Calculated properties

compound; symmetry; system; functional; remark; result
single Rh impurity atom in densified SiO₂ glass; -; charge +2, mean over cells' lowest sites; DFT (r2SCAN); the glass is a bond-switching model; "Bader charge of Rh 1.21 e; net spin moment 2 μB"
TiC; Fm-3m; Rh on Ti's site; DFT (r2SCAN); -; "Bader charge of Rh 0.59 e; magnetic moment of Rh 0 μB; relaxation volume -0.6 Å³; shortest Rh-C distance 2.19 Å"
IrSi; Pnma; Rh migration by the vacancy mechanism, starting from Rh on Si's site and a vacancy of Si, whose lowest pair has Rh moved to Ir's site, axes b < a < c; DFT (r2SCAN); -; "Bader charge of Rh (at the transition state) -0.33 e; magnetic moment of Rh (at the transition state) 0 μB; relaxation volume (at the transition state) 1.7 Å³; shortest Rh-Si distance (at the transition state) 2.24 Å; shortest Rh-Ir distance (at the transition state) 2.58 Å"
tetragonal NbAl₃; I4/mmm; Rh diffusion by exchange with a vacancy, on Al's site, paired with a vacancy of Al; DFT (r2SCAN); -; "Bader charge of Rh (at the transition state) -1.57 e; magnetic moment of Rh (at the transition state) 0 μB; relaxation volume (at the transition state) -3.5 Å³; shortest Rh-Al distance (at the transition state) 2.54 Å; shortest Rh-Nb distance (at the transition state) 2.67 Å"